With PET-MAD-S 1.6 (machine-learned potential), we obtain for GaAl2Sb3 [Imm2] (remark: without LO-TO splitting) a highest optical phonon frequency at Γ of 311 cm⁻¹.

With PET-OMat-S (machine-learned potential), we obtain for Si3N2P2 [P21/m] (on the lattice of Ge3N2P2) (remark: without LO-TO splitting) a highest optical phonon frequency at Γ of 857 cm⁻¹.

Calculations on rock-salt YSe [No. 225] (biaxially strained by +2.4% in the (001) plane) with LDA (remark: without LO-TO splitting) yield a highest optical phonon frequency at Γ of 230 cm⁻¹.

With r²SCAN, we obtain for Ga3AlN4 [P3m1] (+1% biaxial strain in the (0001) plane) (remark: without LO-TO splitting) a highest optical phonon frequency at Γ of 771 cm⁻¹.